Calculated properties

Ru3CoNiAl5 [P4mm], (110) surface, t_film = 4.2 Å | DFT-PBEsol | mean NN distance: 2.457 angstrom | geometric slab thickness excluding atomic radii: 2.312 angstrom | shortest interatomic distance: 2.383 angstrom
HfSnS2Te2 [P3m1], neutral vacancy on the sulfur sublattice (site 1 of 4), 36-atom supercell, referenced to the pure elements | rVV10 | formation energy: 3.70 eV
FeRh2Sn [I4/mmm], (100) surface, 8.2 Å film | HSE03 (remark: doubtful) | spin polarization P close to the Fermi level: -10.46 %
rock-salt hafnium monocarbide | DFT-r2SCAN | DOS near E_F (about ±0.4 eV): 0.130 states/eV per atom
YU3Bi4 [Pm-3m] | DFT-r2SCAN | DOS near E_F (about ±0.4 eV): 0.854 states/eV per atom | spin polarization P close to the Fermi level: 86.70 % | largest local magnetic moment (spin contribution): 2.755 Bohr magnetons | energy of mixing ΔE_mix (reference states: UBi and YBi, both in space group Fm-3m): 6.615 meV/atom
titanium ditelluride [P63mc], neutral hydrogen interstitial, 24-atom cell, Te-rich growth conditions | optPBE-vdW | formation energy: 0.89 eV
BaPdP [I41md], (100) surface, t_film = 8.7 Å | DFT-r2SCAN | DOS near E_F (about ±0.2 eV): 0.689 states/eV per atom
Co2Ni [I4/mmm] | PET-OMat-S (machine-learned potential) | volume per atom: 10.8 Å³ per atom
SrMgAgAl2 [Imm2], neutral Al vacancy (5-fold site), 25-atom cell, from the pure elements | DFT-r2SCAN | formation energy: 1.10 eV
SrIn2Bi [Pmmn], (001) surface, t_film = 15.2 Å | DFT-PBEsol | electron work function: 3.39 eV
Ba2CaRuO6 [Fm-3m] | r2SCAN+D3(BJ) (remark: not the ground state) | magnetic moment: 0.20 μB per atom
BaCaRuAlO6 [F-43m] | DFT-r2SCAN (remark: not the ground state) | Hill shear modulus: 108.7 GPa | VRH-averaged elastic modulus E: 272.2 GPa | largest local magnetic moment (spin contribution): 1.695 Bohr magnetons | isotropic Poisson ratio (VRH): 0.252 | polycrystalline P-wave velocity: 7.565 km/s | isotropic aggregate V_S: 4.354 km/s
NbRu5NiAl5 [I-4m2], neutral vacancy on the aluminum sublattice (site 1 of 3), 24-atom supercell | DFT-HSE06 | DOS near E_F (about ±0.4 eV): 0.434 states/eV per atom
TiTa3Nb2Ge3 [R3] | DFT-PBEsol | DOS near E_F (about ±0.4 eV): 0.574 states/eV per atom | elastic stiffness constant C11: 179.0 GPa | elastic stiffness constant C12: 138.2 GPa | elastic stiffness constant C13: 147.9 GPa | elastic stiffness constant C33: 235.5 GPa | elastic stiffness constant C44: 59.55 GPa
HPbSeBr [C2/m], tellurium substituting for bromine, 1 out of 6 | DFT-r2SCAN | net spin magnetisation per cell: 1 Bohr magnetons | largest local magnetic moment (spin contribution): 0.370 Bohr magnetons
ScPtNiGa [P-6m2], (11-20) surface, t_film = 8.3 Å | DFT-HSE06 (remark: doubtful: it includes the strain energy of another functional's geometry) | γ_surf: 1.62 J m⁻²